1. BaCdSn2Te4 [P2/m]: DFT-HSE06 theoretical energy gap 0.0 eV